{"formula": "Sn2SeTe", "sg": "Pmmn, #59", "xc": "vdW-DF3-opt1", "remark": "doubtful: it includes the strain energy of another functional's geometry", "heat of formation [eV/atom]": -0.38}
{"formula": "TiTaSi2C4", "sg": "P3m1, #156", "xc": "HSE", "remark": "doubtful: it includes the strain energy of another functional's geometry", "heat of formation [eV/atom]": -0.13}
{"formula": "In2AuCu5", "sg": "I4/mmm, #139", "xc": "GGA-PBEsol", "remark": "without LO-TO splitting", "highest optical phonon frequency at Γ [cm^-1]": 220}
{"formula": "MgZnS2", "sg": "P3m1", "case": "+2.4% biaxial strain in the (0001) plane", "xc": "PBEsol on HSE06 bands+SOC", "electron mobility averaged over all directions at 300 K [cm2/V·s]": 238.5, "μ_n (∥ strain plane, avg., 300 K) [cm2/V·s]": 255.6, "electron mobility μ_e normal to the strain plane at 300 K [cm2/V·s]": 204.4, "μ_h (300 K, directional average) [cm2/V·s]": 26.99, "μ_h (strain-plane average, 300 K) [cm2/V·s]": 15.53, "300 K hole mobility in the direction normal to the strained plane [cm2/V·s]": 49.92}
{"formula": "W2InCsO8", "sg": "P-3m1, #164", "xc": "GGA-PBEsol", "remark": "doubtful: two programs disagree under PBEsol", "average electron effective mass [m_0]": 1.93}
{"formula": "AuGeP", "sg": "R3m, #160", "xc": "SCAN", "remark": "doubtful: it includes the strain energy of another functional's geometry", "heat of formation [eV/atom]": -0.15}
{"formula": "AlIn5N6", "sg": "R3, #146", "xc": "PBE0", "theoretical bandgap [eV]": 1.99}
{"formula": "YCaS2", "sg": "R-3m, #166", "xc": "GGA-PBEsol", "elastic tensor component C13 [GPa]": 55.98, "elastic tensor component C33 [GPa]": 127.6, "elastic tensor component C44 [GPa]": 69.35, "isotropically averaged Drude plasma energy [eV]": 4.810, "intraband plasma frequency ω_p (E ∥ ab) [eV]": 5.149, "Drude plasma energy ħω_p along the c axis [eV]": 4.050}
{"formula": "AlCuRuIr", "sg": "F-43m, #216", "xc": "N12", "N(E) within ~0.2 eV of E_F [states/eV per atom]": 1.182, "Fermi velocity averaged over the Fermi surface [10⁵ m/s]": 3.366, "G_Hill [GPa]": 95.17, "Young's modulus (Voigt–Reuss–Hill average) [GPa]": 250.5, "elastic tensor component C11 [GPa]": 294.7, "elastic tensor component C12 [GPa]": 193.2}
{"formula": "IrGe2", "sg": "Fm-3m, #225", "xc": "MACE-MPA-0 (machine-learned potential)", "bulk modulus B_0 [GPa]": 150}
{"formula": "ZnAuMg", "sg": "Pm, #6", "xc": "r²SCAN", "theoretical bandgap [eV]": 0.00}
{"formula": "AgMgSrSi2", "sg": "I-4m2, #119", "xc": "SG4", "N(E) within ~0.2 eV of E_F [states/eV per atom]": 0.218}